Compound; Space group; System; Method; Workfunction [eV]
PdAu6In2; C2/m; (100) surface, 8.9 Å film; TM; 4.49
tetragonal Ti2TaFe; P4/mmm; (110) face, 6.3 Å thick film; DFT-r2SCAN; 4.26
tetragonal SrHfPt; P4/nmm; (100) face, 11.7 Å thick film; MS0; 3.07
Ca4AgCuN2; Amm2; (010) surface, 5.3 Å film; DFT-PBEsol; 3.02
tetragonal CrRu2Zn; P4/mmm; (110) face, 6.1 Å thick film; HISS; 4.99
NiPS; Pca21; (100) surface, 10.9 Å film; BEEF-vdW; 5.40
tetragonal Ru4Ir4Ni; I4/mmm; (110) face, 11.3 Å thick film; HSE12s; 5.48
tetragonal Ru4Pt3; I4/mmm; (110) face, 7.6 Å thick film; DFT-PBEsol; 5.34
Ta4NbW5; P4/mmm; (101) surface, 9.4 Å film; SG4; 3.91
orthorhombic Pt3Au; Pmmm; (110) face, 4.6 Å thick film; DFT-r2SCAN; 5.64
cubic W4AlSe8; F-43m; (001) face, 15.2 Å thick film; DFT-r2SCAN; 4.69
trigonal Pt2NiCuAl6; P3m1; (11-20) face, 4.1 Å thick film; DFT-HSE06; 4.67